gas-phase insertion reaction of SiCl₂ with GeH₄ giving GeH₃SiHCl₂ by PBE0-D3(BJ)//ωB97X-D3(BJ) (remark: the same calculation in ωB97M-V missed its lab check on activation energies) => 298 K activation enthalpy for the singlet channel measured from the separated-reactant asymptote 61.8 kJ mol⁻¹
a shorted capacitor of tetragonal (P4mm) KNbO3 (001) between Ir(001) electrodes, 17 cation planes thick, ending in NbO2, fcc Ir strained to fit the film, abrupt single-domain model, at the interface that the polarization points away from by r²SCAN+rVV10 (remark: not checked against measurements) => number of contacts from film O to electrode Ir, normalized by interface area 12.7 per nm², min. contact length (film O to electrode Ir) 2.08 angstrom, average O(film)–Ir(electrode) bond length 2.08 angstrom, number of contacts from film Nb to electrode Ir, normalized by interface area 25.4 per nm², min. contact length (film Nb to electrode Ir) 2.87 angstrom, average Nb(film)–Ir(electrode) bond length 2.87 angstrom
amorphous SiO₂ with an areal OH density of 4.1 groups/nm², reaction O-SiH2(NHtBu)* + H2O → O-SiH2(OH)* + tBuNH2 (co-reactant's ligand exchange; following O-H* + SiH2(NHtBu)2 → O-SiH2(NHtBu)* + tBuNH2; the grafted Si is bonded to one O of the surface), lateral cell area of 1.45 nm² by ωB97M-V//r²SCAN+rVV10 (remark: not checked against measurements; one patch of a glass that a learned potential made; the by-product is still bonded) => product-complex energy relative to the separated reactants (products adsorbed, not yet desorbed) -0.40 eV, energy cost of desorbing the gaseous product from the surface 0.21 eV
free-standing (0001) film of 4 cation layers cut from hexagonal (P-3m1) La2O3, 3 H₂O adsorbed per side per 53 Å², (2×2) surface unit cell, indices of the 3.9 × 3.9 × 6.1 Å bulk cell by one-shot HSE06 on r²SCAN+rVV10 orbitals and geometries (remark: not checked against measurements; the film left that phase as it relaxed, and what it became depends on the search; the phase may yet survive in DFT; sensitive to the arrangement of H; the k-mesh can miss a band edge) => ionization energy averaged over both surfaces 5.19 eV, χ (mean of both faces) 0.83 eV, computed VBM–CBM gap (counting any surface states) 4.35 eV
gas-phase dissociative electron attachment e⁻ + Hf(CH2SiMe3)Cl3 → Hf(CH2SiMe3)Cl2⁻ + Cl by B2GP-PLYP-D3(BJ)//ωB97X-D3(BJ) (remark: not checked against measurements) => thermochemical threshold at 0 K 4.33 eV
HfGa2-type Al₂Ti, r2SCAN-relaxed structure by PBEsol + Boltzmann transport with a constant relaxation time (remark: the same calculation in r2SCAN missed its lab check on Hall coefficients for a constant mean free path; so anisotropic that a polycrystal's value can lie far from the mean) => low-field ordinary Hall constant at 295 K for a field applied along the a direction (positive if hole-like) -0.648 ×10⁻¹⁰ m³/C, ordinary Hall coefficient R_0 in the low-field limit (T = 295 K, H ∥ c, negative for electrons) -6.10 ×10⁻¹⁰ m³/C, direction-averaged initial slope dρ_H/dB of the ordinary Hall resistivity at 295 K (negative if electron-like) -2.46 ×10⁻¹⁰ m³/C
In- and Nb-codoped o-ZrO₂ (Pca2₁), In at 6.25% and Nb at 6.25% of the cation sublattice, unstressed, one Zr₂₈In₂Nb₂O₆₄ SQS, +P to −P along the lowest unconstrained path located, 32 f.u. switched by r²SCAN+rVV10 => volume per cation site (TS) 33.98 Å3, computed VBM–CBM gap (at the transition state) 3.71 eV
a-InGaZnO (In:Ga:Zn = 1:1:2), H atom (neighbours Zn at 1.80 Å (which has 3 O), In at 1.80 Å (3 O); nearest O at 2.85 and 2.96 Å) at an O vacancy holding two H (charge +2; as one H on metal and a hydroxyl; the missing O was bonded to 1 In, 1 Ga and 2 Zn; nearest metals In at 2.0 Å, Zn at 2.2 Å, Zn at 2.4 Å, Ga at 2.6 Å and Zn at 3.5 Å) by HSE06 on r²SCAN geometries (remark: such values missed their lab check, which had only other elements; a learned potential made the glass; includes a lasting rearrangement of the glass) => ²H NMR quadrupolar coupling parameter C_Q 0.054 MHz, η_Q 0.49
gaseous Ge(OtBu), name: (tert-butoxo)germanium by ωB97M-V//ωB97X-D3(BJ) (remark: not checked against measurements) => EA (adiabatic) 0.60 eV
low-density non-crystalline InGaZnO₄ (mass density 4.75 g/cm³), O atom (bonded to 2 In and 1 Ga; 3.57 Å from the defect) at interstitial H (charge -1; as H on metal; nearest metals In at 1.7 Å, Ga at 2.8 Å, Ga at 3.5 Å and Zn at 3.7 Å) by LAK on r²SCAN geometries (remark: such values missed their lab check; a learned potential made the glass; usually not the lowest form at this charge) => ¹⁷O quadrupole coupling C_Q (eQV_zz/h) 4.40 MHz
wurtzite AlN with Sc on 33.3% of the cation sites, with the dopants filling whole columns along c, stress-free, Al32Sc16N48 cell by HSE06 (remark: the same calculation in r2SCAN+rVV10 missed its lab check) => electromechanical coupling factor kt² 19.1 %
Au (space group Fm-3m), interstitial O (Oᵢ) by r2SCAN (remark: not checked against measurements) => defect formation energy relative to the lowest-energy O site 0.00 eV
monoclinic HfO₂, interstitial B (Bᵢ), spin magnetic moments of 1 and 0 μB in charge states +2 and +1, respectively, metastable in charge state +2 by r2SCAN (remark: one charge is never the lowest (negative U); the host also self-traps holes; such energies were too low in their lab check) => vertical PL energy, valence band hole captured by the defect at q = +1 0.96 eV, vertical excitation energy from the VBM to the defect level, initial charge state +2 3.66 eV
pristine m-ZrO₂(-111), ordered monolayer of the phosphonic acid C6H7O3P (R-PO(OH)2 → RPO3H* + H*, R = phenyl, H* on a surface anion) by r²SCAN+rVV10 on rev-vdW-DF2 geometries (remark: not checked against measurements; a small difference, which magnifies errors; at one density or more, protons moved, so the layer isn't quite the equation's product) => ΔE per added molecule (2.25 → 4.51 molecules/nm², ΔE < 0 favorable) -2.2 eV
isolated neutral Ne–Ti atom pair, lowest state found, classical two-body scattering using the repulsive portion of V(R), COM collision energy by scalar-relativistic r²SCAN (remark: not checked against measurements) => diffusion cross-section Q⁽¹⁾ at E = 100 eV 2.56 Å², diffusion cross-section Q⁽¹⁾ at E = 300 eV 1.37 Å², diffusion cross-section Q⁽¹⁾ at E = 1000 eV 0.655 Å², diffusion cross-section Q⁽¹⁾ at E = 3000 eV 0.277 Å²
wurtzite AlN co-doped with Mg (12.5% of cation sites) and Mo (4.17% of cation sites), zero pressure, one Al₄₀Mg₆Mo₂N₄₈ SQS by HSE06 => open-circuit LA velocity along c, v_L^D 9.85 km/s
atomic chlorine on hydrogen-terminated silicon (111) with one hydrogen per top-layer silicon atom, coverage of 0.87 nm⁻² by ωB97M-V//r²SCAN+rVV10 (remark: not checked against measurements; a bond of the surface opens) => adsorption energy, defined as E(adsorbate/surface) − E(surface) − E(free adsorbate) -1.38 eV, adsorption energy per half Cl₂ molecule consumed, free Cl₂ as reference -0.13 eV
Pd/Ni(111) (single adatom) by RPBE => shortest distance to an Ni atom at the most stable adsorption site 2.49 angstrom, perpendicular height over the clean surface's highest atom, in the most favorable site 2.00 angstrom, Bader charge q in the most favorable site -0.14 e, adatom spin moment magnitude (Hirshfeld) at the preferred adsorption site 0.21 μB, hcp-hollow energy minus fcc-hollow energy 0.025 eV
rhombohedral Sb2Te3 (space group R-3m), vanadium (V, which isn't a vacancy) on Sb's site, with the pure elements as reservoirs by r²SCAN+rVV10 with HSE06 band edges (remark: an unsure finite-size correction; not checked against measurements) => formation energy ΔE_f with the Fermi level at the center of the bandgap -1.02 eV, favoured charge state with the Fermi energy at the middle of the band gap -1 e
MgO, substitutional Cl on the O site (ClO), using elemental reference phases for the atomic chemical potentials by HSE06 (remark: not checked against measurements) => formation energy ΔE_f with the Fermi level at the center of the bandgap 4.50 eV, favoured charge state with the Fermi energy at the middle of the band gap 1 e, E_form at the VBM (q = +1) 1.23 eV
CH₃C(O)CHC(CH₂)O/IrAl(110) with mixed Al/Ir termination by rev-vdW-DF2 (remark: this method missed its lab check) => E_form (ref. CH₄(g), H₂O(g), H₂(g)) 4.11 eV
the aqueous conversion of [Hg(NH2OH)(H2O)5]²⁺ (distorted octahedral, singlet, ligand bound by 1 amine N, protonated at O on N) to [Hg(NH2OH)(H2O)4]²⁺ (trigonal bipyramidal, singlet, ligand bound by 1 amine N, protonated at O on N), balanced by liquid water; ligand, in any protonation state: hydroxylamine by PBE0-D3(BJ)/SMD//B3LYP-D4 with no outer waters (remark: not checked against measurements) => ΔG⦵ at 25 °C 6.4 kJ mol⁻¹
4H-SiC, C-on-Si antisite defect (CSi), polytype 4H, defect charge 0, Si position with 4-fold C coordination at 1.88-1.89 Å by r2SCAN (remark: such values missed their lab check; the frozen core may make Si's shifts 10 to 20% too large) => initial-state E_B(defective) − E_B(pristine) for Si 2p, averaged over 11 atoms 3.0 Å from the defect center 0.01 eV, initial-state Si 2p core-level binding energy shift relative to the pristine crystal for an atom 5.1 Å from the defect center -0.06 eV
bare, unpassivated (0001) surface of the α polymorph of Al₂O₃, surface Al atom (bonded to 3 O, and to N of the adsorbate; 0.4 Å above the adsorbate-free surface's top heavy atom) beside intact adsorbed trisilylamine, surface coverage 0.73 nm⁻² by PBEsol ΔSCF on r²SCAN+rVV10 geometries (remark: its lab check passed, but had no case like this; its calibration, in a metal, may not carry over; at best metastable, as a reacted form is lower) => Al 2p3/2 core-level binding energy (CLBE, from the surface's pre-adsorption vacuum level, aligned to one measured peak) 78.54 eV